First-principles data

When calcite calcium carbonate (+2.25% biaxial strain in the (10-10) plane) is calculated with MN12-SX, the theoretical E_gap is 6.88 eV.

When high-temperature tetragonal niobyl phosphate (+1.6% biaxial strain in the (100) plane) is calculated with r²SCAN, the energy relative to the unstrained structure is 4.461 meV per atom and the mean biaxial stress (tension positive) is 3.518 GPa.